Computed values

1. La2CoRhO6 (R-3), (11-20) surface, 11.2 Å film: HSE06 hybrid DFT computed electronic band gap 1.64 eV
2. YAuAgAl (F-43m, No. 216): r2SCAN meta-GGA near-Fermi-level density of states (DOS, window half-width ≈ 0.4 eV) 0.355 states/eV per atom
3. 1T-PtS2, Sb(S) center, 2.78% Sb doping: HSE06 hybrid DFT computed largest spacing between adjacent energy levels near the Fermi level 0.545 eV, computed gap between the highest occupied and lowest unoccupied levels 0.000 eV; vs expt.: undoped PtS2 (P-3m1): band gap = 0.95 eV
4. PtVMoSe6 (Cm, No. 8): r2SCAN+rVV10 heat of formation -0.59 eV/atom
5. Ti3VMo4Pd4 (I4mm): DFT-LDA computed electronic band gap 0.00 eV
6. ordered SnS0.75Se0.25Te (Cm, No. 8), Va(Se)⁰ center, simulation box of 48 atoms: GGA-PBEsol near-Fermi-level density of states (DOS, window half-width ≈ 0.4 eV) 0.370 states/eV per atom
7. Ba2CuN2 (I4/mmm, No. 139), B(i)⁰ center, simulation box of 25 atoms: HISS near-Fermi-level density of states (DOS, window half-width ≈ 0.4 eV) 0.305 states/eV per atom
8. Sc4SiSe3 (I4/mmm, No. 139), (100) facet, t_film = 8.1 Å: r2SCAN meta-GGA workfunction 3.25 eV